Simulation summary

We ran PBE0-D3(BJ)//ωB97X-D3(BJ) on the gas-phase dissociative ionization e⁻ + SiCl(NCO) → Si(NCO) + Cl⁺ + 2 e⁻ (remark: not checked against measurements) and found that its thermochemical threshold Eth(0 K) is 17.36 eV.
When the gas-phase dissociative electron attachment e⁻ + SeBr → Se + Br⁻ is calculated with PBE0-D3(BJ)//ωB97X-D3(BJ) (remark: not checked against measurements), the thermochemical threshold Eth(0 K) is -0.82 eV.
When the loss of I⁻ from GaBr2I on gas-phase electron attachment to leave neutral GaBr2 is calculated with CCSD(T)//ωB97X-D3(BJ) (remark: not checked against measurements), the thermochemical threshold Eth(0 K) is -0.10 eV.
When the dissociative attachment process e + RuO(OH) → O + Ru(OH)⁻ in the gas phase is calculated with r2SCAN-D4//ωB97X-D3(BJ) (remark: not checked against measurements; a ground state's spin is unsure), the thermochemical threshold Eth(0 K) is 4.39 eV.
When the gas-phase dissociative ionization e⁻ + C2HF3 → CF2=CH⁺ + F + 2 e⁻ (parent molecule: trifluoroethylene) is calculated with B2GP-PLYP-D3(BJ)//ωB97X-D3(BJ) (remark: this method's mean absolute error is over its lab check's limit; a ground state's spin is unsure), the thermochemical threshold Eth(0 K) is 15.25 eV.
We ran CCSD(T)//ωB97X-D3(BJ) on the process GeF3(g) + e⁻ → GeF2(g) + F⁺(g) + 2e⁻ (remark: not checked against measurements) and found that its thermochemical threshold Eth(0 K) is 20.19 eV.
We ran r2SCAN-D4//ωB97X-D3(BJ) on the process CH3Br(g) + e⁻ → CH3(g) + Br⁺(g) + 2e⁻ and found that its thermochemical threshold Eth(0 K) is 14.63 eV.
We ran ωB97M-V//ωB97X-D3(BJ) on the gas-phase ion-pair formation e⁻ + HMe-amd → Me-amd⁺ (rearranged) + H⁻ + e⁻ (parent molecule: N,N'-dimethylacetamidine) (remark: not checked against measurements) and found that its thermochemical threshold Eth(0 K) is 11.45 eV.
When the gas-phase dissociative ionization e⁻ + TiCp(NH2)2 → Ti(NH2)2⁺ + Cp + 2 e⁻ is calculated with r2SCAN-D4//ωB97X-D3(BJ) (remark: not checked against measurements), the thermochemical threshold Eth(0 K) is 10.45 eV.
When the reaction TiI(g) + e⁻ → Ti⁺(g) + I⁻(g) + e⁻ is calculated with r2SCAN-D4//ωB97X-D3(BJ) (remark: not checked against measurements), the thermochemical threshold Eth(0 K) is 6.86 eV.
When electron-impact ion-pair formation from gas-phase Cu(OAc)2 yielding Cu(OAc)⁺ and OAc⁻ is calculated with PBE0-D3(BJ)//ωB97X-D3(BJ) (remark: not checked against measurements), the thermochemical threshold Eth(0 K) is 8.88 eV.
When dissociative ionization of gas-phase SOF4 by electron impact to give SF4⁺ + O + 2e⁻ is calculated with r2SCAN-D4//ωB97X-D3(BJ) (remark: not checked against measurements), the thermochemical threshold Eth(0 K) is 15.24 eV.